| compound | system | method | remark | log10 γ (reaction probability per gas-phase collision with the surface, no blocking by the layer, 300 °C) |
|---|---|---|---|---|
| CH3CH(CH3)OH* dissociation to CH3CH(CH3)O* and H* on the Ru(0001) surface at a Cp precoverage of 1.9 nm⁻² | cell cross-section 1.59 nm^2 | harmonic transition-state theory on optB88-vdW//rev-vdW-DF2 | the same calculation in rev-vdW-DF2 missed its lab check on clean surfaces' barriers; any barrier to entering the layer is left out; may be too fast, as any rise to the separated fragments isn't counted | -0.6 |
| the reaction Rh(CH2CHCHCH2)(Cp)* → Rh(cyclo[CCHCHCHCH])(CH2CHCHCH2)* + H* on Rh(111) precovered with 7.6 CO per nm² | 1.57 nm² cell | harmonic transition-state theory on rev-vdW-DF2 | this method missed its lab check on clean surfaces' barriers; the barrier may be too low, as DFT didn't follow the whole path; may be too fast, as any rise to the separated fragments isn't counted | 0.0 |